Computed values

| Formula | Symmetry | System | Theory | Remark | b(⁹¹Zr) (axial hf coupling, A∥ = a + 2b) [MHz] |
|---|---|---|---|---|---|
| monoclinic ZrO2 | P21/c | interstitial N, charge 0, spin 1/2, about C1 symmetry, nucleus: Zr with 7 O at 2.05 to 2.35 Å and 1 N at 2.74 Å, 2.74 Å from the atom with the most spin | HSE06 | this charge is never the stable one; the isotropic part lacks core polarization | -0.68 |